Relaxed structures from a DFT study of N(CH3)2 adsorbed on Al-terminated Al3Ta(110) precovered with 17.2 Al per nm²

They can include metastable forms and reference structures, such as a clean host or a free molecule. Learned potentials proposed many of the starting structures, and made any amorphous part.

A slab (Al90C2H6NTa18), relaxed in rev-vdW-DF2 with the first 48 atoms held:
117
Lattice="10.8783 0 0 -2.7196 12.8247 0 0 0 27.5" pbc="T T F"
Al 1.36 2.138 6
Al 4.079 2.138 6
Al 6.799 2.138 6
Al 9.518 2.138 6
Al -1.36 6.412 6
Al 1.36 6.412 6
Al 4.079 6.412 6
Al 6.799 6.412 6
Al -1.36 10.687 6
Al 1.36 10.687 6
Al 4.079 10.687 6
Al 6.799 10.687 6
Al 0 0 7.36
Ta 2.72 0 7.36
Al 5.439 0 7.36
Ta 8.159 0 7.36
Ta 0 4.275 7.36
Al 2.72 4.275 7.36
Ta 5.439 4.275 7.36
Al 8.159 4.275 7.36
Al 0 8.55 7.36
Ta 2.72 8.55 7.36
Al 5.439 8.55 7.36
Ta 8.159 8.55 7.36
Al 1.36 2.138 8.72
Al 4.079 2.138 8.72
Al 6.799 2.138 8.72
Al 9.518 2.138 8.72
Al -1.36 6.412 8.72
Al 1.36 6.412 8.72
Al 4.079 6.412 8.72
Al 6.799 6.412 8.72
Al -1.36 10.687 8.72
Al 1.36 10.687 8.72
Al 4.079 10.687 8.72
Al 6.799 10.687 8.72
Ta 0 0 10.079
Al 2.72 0 10.079
Ta 5.439 0 10.079
Al 8.159 0 10.079
Al 0 4.275 10.079
Ta 2.72 4.275 10.079
Al 5.439 4.275 10.079
Ta 8.159 4.275 10.079
Ta 0 8.55 10.079
Al 2.72 8.55 10.079
Ta 5.439 8.55 10.079
Al 8.159 8.55 10.079
Al 1.354 2.135 11.428
Al 4.084 2.134 11.428
Al 6.798 2.135 11.448
Al 9.519 2.136 11.449
Al 1.358 6.415 11.436
Al 4.08 6.415 11.434
Al 6.8 6.41 11.44
Al 9.517 6.41 11.44
Al -1.361 10.69 11.441
Al 1.36 10.691 11.438
Al 4.079 10.689 11.437
Al 6.799 10.689 11.438
Ta 2.718 0.012 12.749
Ta 2.719 8.555 12.728
Ta 8.159 8.551 12.733
Ta 5.439 12.822 12.74
Ta 0.004 4.276 12.75
Ta 5.435 4.275 12.75
Al 2.719 4.276 12.885
Al -0.002 8.559 12.924
Al 5.441 8.56 12.926
Al 2.723 12.822 12.946
Al 8.154 12.82 12.948
Al 8.158 4.263 12.961
Al 1.363 2.141 14.132
Al 4.074 2.139 14.136
Al 6.792 2.123 14.191
Al 9.524 2.123 14.196
Al 1.353 6.439 14.158
Al 4.087 6.44 14.155
Al 6.803 6.416 14.166
Al 9.517 6.413 14.165
Al -1.363 10.686 14.173
Al 1.357 10.691 14.165
Al 4.081 10.687 14.167
Al 6.799 10.681 14.168
Al 2.713 0.009 15.544
Al 2.72 8.567 15.538
Al -0.021 4.29 15.585
Al 5.468 4.304 15.584
Al 2.723 4.391 15.645
Al 8.158 8.535 15.552
Al 5.433 12.803 15.563
Al -0.006 8.532 15.802
Al 5.447 8.55 15.819
Al 8.164 4.27 15.91
Al 2.72 12.781 15.907
Al 8.145 12.759 15.908
Al 1.255 2.146 16.913
Al 4.176 2.166 16.912
Al 6.817 2.101 17.003
Al 9.497 2.092 17.005
Al -1.356 6.424 16.989
Al 6.802 6.433 16.987
Al 1.364 6.454 16.958
Al 4.082 6.462 16.963
Al -1.358 10.621 16.974
Al 1.353 10.632 16.968
Al 6.79 10.641 16.994
Al 4.079 10.651 16.992
N 2.716 2.209 18.28
H 2.723 0.082 18.506
H 2.708 4.32 18.603
C 2.722 0.988 19.131
C 2.709 3.387 19.184
H 1.826 0.967 19.774
H 3.62 0.974 19.771
H 1.811 3.372 19.825
H 3.603 3.377 19.831

A slab (Al90C2H6NTa18), relaxed in rev-vdW-DF2 with the first 48 atoms held:
117
Lattice="10.8783 0 0 -2.7196 12.8247 0 0 0 27.5" pbc="T T F"
Al 1.36 2.138 6
Al 4.079 2.138 6
Al 6.799 2.138 6
Al 9.518 2.138 6
Al -1.36 6.412 6
Al 1.36 6.412 6
Al 4.079 6.412 6
Al 6.799 6.412 6
Al -1.36 10.687 6
Al 1.36 10.687 6
Al 4.079 10.687 6
Al 6.799 10.687 6
Al 0 0 7.36
Ta 2.72 0 7.36
Al 5.439 0 7.36
Ta 8.159 0 7.36
Ta 0 4.275 7.36
Al 2.72 4.275 7.36
Ta 5.439 4.275 7.36
Al 8.159 4.275 7.36
Al 0 8.55 7.36
Ta 2.72 8.55 7.36
Al 5.439 8.55 7.36
Ta 8.159 8.55 7.36
Al 1.36 2.138 8.72
Al 4.079 2.138 8.72
Al 6.799 2.138 8.72
Al 9.518 2.138 8.72
Al -1.36 6.412 8.72
Al 1.36 6.412 8.72
Al 4.079 6.412 8.72
Al 6.799 6.412 8.72
Al -1.36 10.687 8.72
Al 1.36 10.687 8.72
Al 4.079 10.687 8.72
Al 6.799 10.687 8.72
Ta 0 0 10.079
Al 2.72 0 10.079
Ta 5.439 0 10.079
Al 8.159 0 10.079
Al 0 4.275 10.079
Ta 2.72 4.275 10.079
Al 5.439 4.275 10.079
Ta 8.159 4.275 10.079
Ta 0 8.55 10.079
Al 2.72 8.55 10.079
Ta 5.439 8.55 10.079
Al 8.159 8.55 10.079
Al 4.08 2.136 11.433
Al 6.8 2.138 11.445
Al 9.523 2.136 11.438
Al -1.353 6.413 11.439
Al 4.079 6.415 11.431
Al 6.797 6.412 11.446
Al -1.358 10.683 11.429
Al 1.361 10.688 11.43
Al 4.083 10.689 11.44
Al 6.802 10.689 11.437
Al 1.352 2.132 11.454
Al 1.354 6.419 11.454
Ta 8.174 0.004 12.749
Ta 5.432 4.276 12.733
Ta 2.715 8.557 12.726
Ta -0.009 12.823 12.732
Ta 0.002 4.274 12.754
Ta 8.172 8.542 12.755
Al 2.721 4.277 12.865
Al 8.16 4.277 12.915
Al 0.004 8.566 12.961
Al 5.438 8.561 12.957
Al 2.721 12.82 12.954
Al 8.159 12.804 12.969
Al -1.35 10.678 14.147
Al 1.376 10.694 14.147
Al 1.347 2.094 14.208
Al 4.058 2.139 14.157
Al 6.779 2.131 14.183
Al 9.516 2.128 14.163
Al 4.059 6.419 14.15
Al 6.778 6.422 14.185
Al 9.513 6.423 14.17
Al 1.345 6.452 14.211
Al 4.095 10.706 14.174
Al 6.807 10.674 14.167
Al -0.175 4.271 15.52
Al 2.735 8.588 15.521
Al 0.013 12.761 15.534
Al 8.298 0.016 15.568
Al 2.622 4.264 15.595
Al 5.302 4.286 15.562
Al 8.296 8.56 15.581
Al 7.962 4.287 15.734
Al 5.466 0.036 15.908
Al 5.484 8.562 15.917
Al 0.176 0.323 16.389
Al 0.163 8.184 16.353
Al 3.879 2.159 16.946
Al 3.869 6.391 16.939
Al 6.651 2.218 17.014
Al 9.343 2.263 16.976
Al 9.337 6.282 16.992
Al 6.64 6.367 17.006
Al 1.426 10.623 16.984
Al -1.261 10.668 16.959
Al 4.162 10.738 17.002
Al 6.915 10.74 16.965
Al 1.235 2.788 17.447
Al 1.233 5.74 17.449
N 1.139 4.263 18.841
H 9.892 4.259 19.023
H 3.243 4.268 19.181
C -0.092 4.26 19.664
C 2.306 4.264 19.755
H -0.13 3.364 20.309
H -0.134 5.155 20.31
H 2.296 3.367 20.399
H 2.291 5.158 20.403
